First-principles data

Formula, Symmetry, System, Theory, Remark, Result
beta-Si3N4, P63/m, "Si on N's site next to a vacancy of N, charge +1, spin 1/2, on the N site with 3 Si at a mean 1.73 Å and the N site with 3 Si at a mean 1.74 Å, about C1 symmetry, nucleus: Si with 3 N at 1.73 to 1.74 Å, 3.02 Å from the atom with the most spin", HSE06, the isotropic part lacks core polarization, ²⁹Si A-tensor principal component of least magnitude -277 MHz; intermediate-magnitude principal value of the ²⁹Si hyperfine tensor -279 MHz; ²⁹Si principal hyperfine coupling constant of largest magnitude -351 MHz
wurtzite Al0.67Sc0.33N doped with 33.3% Ga on the cation sites, -, "stress-free, one quasi-random Sc16Al16Ga16N48 cell, single domain", r²SCAN, the same calculation in r2SCAN+rVV10 missed its lab check, "d33 15.0 pm/V; d31 -5.7 pm/V; d15 -2.7 pm/V; d33,f of a substrate-clamped film along the c axis 8.71 pm/V"